Computed values

thermal ALD of Cu on Cu(111) from Cu(hfac)2, then O3, then H2, doses: 10 Pa for 2 s then 100 Pa for 10 s then 100 Pa for 10 s, with 5 s purges, hfac: hexafluoroacetylacetonate by a mean-field microkinetic model on optB88-vdW//rev-vdW-DF2 (worse than guessing on published processes) (remark: this model missed its lab check; the precursor already loosens a ligand as it lands; the model has no sink for the precursor's carbon, so any that stays limits growth; saturation is unsure, as dense layers rebuild the surface; self-limited growth, with solid C favoured) => net Cu growth per cycle at 200 °C 0.47 atoms/nm², net Cu growth per cycle at 300 °C 2.2 atoms/nm²